Computed values

Cr2Ge2Sc (space group #139), (001) biaxial strain, ε = -1%; PBEsol; density of electronic states g(E) within roughly 0.2 eV on either side of the Fermi level 0.514 states/eV per atom; largest local spin magnetic moment μ_spin 1.808 Bohr magnetons; total energy per atom referenced to zero strain 1.925 meV per atom; mean in-plane normal stress in the tension-positive convention -1.873 GPa
SrCuGe (space group P63/mmc); MS0; density of electronic states g(E) within roughly 0.2 eV on either side of the Fermi level 0.616 states/eV per atom
AlNi2V (space group #123); vdW-DF-cx; density of electronic states g(E) within roughly 0.2 eV on either side of the Fermi level 0.927 states/eV per atom; mean Fermi velocity ⟨vF⟩ 3.219 10⁵ m/s
BCuTi (space group #160); PBEsol; density of electronic states g(E) within roughly 0.2 eV on either side of the Fermi level 0.536 states/eV per atom; ΔE (vs. P-3m1 phase) 6.07 meV per atom
MnGaGe (space group P4/nmm), +3.6% biaxial strain in the (001) plane, other dimensions held; WC; density of electronic states g(E) within roughly 0.2 eV on either side of the Fermi level 0.760 states/eV per atom; spin polarisation near the Fermi level -49.02 %; largest local spin magnetic moment μ_spin 1.776 Bohr magnetons; MAE per atom (> 0 for easy axis) 0.072 meV per atom; K_MCA (> 0 for an easy axis) 0.740 MJ/m³; atomic orbital magnetic moment (most magnetic element) 0.035 Bohr magnetons; vs experiment: unstrained MnGaGe (Cu2Sb type, P4/nmm): ordered moment = 1.66 μB (for Mn, M(I) site)
aluminum monotelluride (space group #225); PBEsol+SOC; density of electronic states g(E) within roughly 0.2 eV on either side of the Fermi level 0.429 states/eV per atom
Cd6Zn (space group R-3); r2SCAN (remark: doubtful); density of electronic states g(E) within roughly 0.2 eV on either side of the Fermi level 0.300 states/eV per atom
Al2C2CrV3 (space group #156); SCAN+rVV10; density of electronic states g(E) within roughly 0.2 eV on either side of the Fermi level 0.567 states/eV per atom
F6MoNb (space group #225); WC; density of electronic states g(E) within roughly 0.2 eV on either side of the Fermi level 0.578 states/eV per atom; spin polarisation near the Fermi level -100 %; largest local spin magnetic moment μ_spin 2.072 Bohr magnetons
Ba2HfO6Ta (space group #123), (110) biaxial strain, ε = -1%; BLYP; density of electronic states g(E) within roughly 0.2 eV on either side of the Fermi level 0.233 states/eV per atom
NbRuIrCu (space group Pmmm), -1.2% biaxial strain in the (001) plane; vdW-DF; density of electronic states g(E) within roughly 0.2 eV on either side of the Fermi level 0.988 states/eV per atom; mean Fermi velocity ⟨vF⟩ 2.680 10⁵ m/s; total energy per atom referenced to zero strain 4.377 meV per atom; mean in-plane normal stress in the tension-positive convention -4.039 GPa
Al2MgY3 (space group #123); PBEsol; density of electronic states g(E) within roughly 0.2 eV on either side of the Fermi level 0.598 states/eV per atom; Voigt–Reuss–Hill shear modulus 34.80 GPa; polycrystalline Young's modulus (Hill) 87.25 GPa; second-order elastic constant C11 81.99 GPa; second-order elastic constant C12 44.87 GPa; second-order elastic constant C13 50.91 GPa
Ge3Pb (space group #115); MS2; density of electronic states g(E) within roughly 0.2 eV on either side of the Fermi level 0.083 states/eV per atom
CoFe (space group Pnma); PBEsol; density of electronic states g(E) within roughly 0.2 eV on either side of the Fermi level 1.117 states/eV per atom; spin polarisation near the Fermi level -43.49 %; largest local spin magnetic moment μ_spin 2.576 Bohr magnetons; vs experiment: Fe0.5Co0.5 (alloy): ordered moment = 2.9 μB (for Fe, neutron diffraction)
δ-hafnium nitride; revTPSS; density of electronic states g(E) within roughly 0.2 eV on either side of the Fermi level 0.302 states/eV per atom; mean Fermi velocity ⟨vF⟩ 10.90 10⁵ m/s
Cr3Si-type NiV3; PBEsol; density of electronic states g(E) within roughly 0.2 eV on either side of the Fermi level 1.505 states/eV per atom